GGA-PBEsol gives CuZn2WAs4 (space group I-42m) a stiffness matrix element C33 of 81.80 GPa, a stiffness matrix element C44 of 1.24 GPa and a ν (Hill average) of 0.472.
GGA-PBEsol gives TaNb2Rh3 (space group P4/mmm) a stiffness matrix element C33 of 410.8 GPa, a stiffness matrix element C44 of 120.6 GPa, a ν (Hill average) of 0.341, a vL (polycrystal) of 5.482 km/s, a shear sound speed (polycrystalline) of 2.696 km/s and an elastic-constant Debye temperature TD of 362.6 K.
GGA-PBEsol gives Zr2Pt2AlSb (space group I-42d) a stiffness matrix element C33 of 219.1 GPa, a stiffness matrix element C44 of 72.73 GPa, a ν (Hill average) of 0.306, a vL (polycrystal) of 4.891 km/s, a shear sound speed (polycrystalline) of 2.587 km/s and an elastic-constant Debye temperature TD of 314.9 K.
rVV10 gives WTaS2Se2 (space group P-6m2) a stiffness matrix element C33 of 58.91 GPa, a stiffness matrix element C44 of 10.44 GPa and a ν (Hill average) of 0.270.
GGA-PBEsol predicts that VAgAl2 (space group P4/mmm) has a stiffness matrix element C33 of 172.6 GPa, a stiffness matrix element C44 of 62.38 GPa, a direction-averaged Drude plasma frequency of 3.845 eV, an ωp (basal plane) of 3.955 eV, an ωp ∥ c of 3.612 eV and a ρ × λ (directional average) of 17.13 10⁻¹⁶ Ω m².
GGA-PBEsol predicts that FrMgI3 (space group P63/mmc) has a stiffness matrix element C33 of 31.12 GPa, a stiffness matrix element C44 of 0.85 GPa and a ν (Hill average) of 0.355.
GGA-PBEsol predicts that PtNi3Se6 (space group R3) has a stiffness matrix element C33 of 125.3 GPa, a stiffness matrix element C44 of 38.42 GPa, a ν (Hill average) of 0.359, a vL (polycrystal) of 4.518 km/s, a shear sound speed (polycrystalline) of 2.118 km/s and an elastic-constant Debye temperature TD of 273.0 K.
GGA-PBEsol gives Mg2PdAg (space group P4/mmm) a stiffness matrix element C33 of 96.77 GPa, a stiffness matrix element C44 of 58.91 GPa, a ν (Hill average) of 0.339, a vL (polycrystal) of 4.400 km/s, a shear sound speed (polycrystalline) of 2.173 km/s and an elastic-constant Debye temperature TD of 284.6 K.
r²SCAN predicts that IrRu3 (space group P63/mmc) has a stiffness matrix element C33 of 720.6 GPa, a stiffness matrix element C44 of 178.0 GPa, a maximum zone-centre phonon frequency ω_max of the modelled cell of 249.7 1/cm, an enthalpy of mixing ΔH_mix with respect to pure P63/mmc ruthenium and P63/mmc iridium of -81.15 meV atom⁻¹, a ν (Hill average) of 0.255 and a vL (polycrystal) of 6.470 km/s.
r²SCAN predicts that Ba2SeTe (space group R-3m) has a stiffness matrix element C33 of 52.84 GPa, a stiffness matrix element C44 of 27.49 GPa, a ν (Hill average) of 0.256, a vL (polycrystal) of 3.517 km/s, a shear sound speed (polycrystalline) of 2.015 km/s and an elastic-constant Debye temperature TD of 194.6 K.
GGA-PBEsol gives ScHf2B6 (space group P6/mmm) a stiffness matrix element C33 of 445.8 GPa, a stiffness matrix element C44 of 254.8 GPa, a ν (Hill average) of 0.122, a vL (polycrystal) of 8.008 km/s, a shear sound speed (polycrystalline) of 5.253 km/s and an elastic-constant Debye temperature TD of 802.3 K.
GGA-PBEsol predicts that MoPt3Al2 (space group P4/mmm) has a stiffness matrix element C33 of 317.6 GPa, a stiffness matrix element C44 of 99.03 GPa, a ν (Hill average) of 0.332, a vL (polycrystal) of 5.020 km/s, a shear sound speed (polycrystalline) of 2.515 km/s and an elastic-constant Debye temperature TD of 345.1 K.